Calculated properties

## triclinic C20H16Cl4Cu4As4 in P-1
rVV10 results
bulk modulus: 13 GPa